Calculated properties

We ran r2SCAN on La2PdAg in P21/m and found that its colour CIELAB (L*) is 74, its colour CIELAB (a*) is 1, its colour CIELAB (b*) is 4 and its colour CIELAB (C*) is 4.
We ran r2SCAN on Sc5Pt6In in Immm and found that its shear modulus is 39.0 GPa, its Young's modulus is 107 GPa, its Poisson ratio is 0.38, its density is 11.8 g/cm³, its hydrostatic bulk modulus is 148 GPa and its universal anisotropy index is 0.66.
When Ni7Au2 in P-31m is calculated with r2SCAN, the absorption of a small sphere in water (400 to 700 nm) is 18 μm²/μm³ and the absorption of a small sphere in water (700 to 1350 nm) is 3.5 μm²/μm³.
We ran r²SCAN+rVV10 on VS2 in R-3m and found that its interband ε2 (0.5 eV) is 31, its interband ε2 (0.75 eV) is 24, its interband ε2 (1 eV) is 28, its interband ε2 (1.25 eV) is 20, its interband ε2 (1.5 eV) is 10 and its interband ε2 (2 eV) is 14.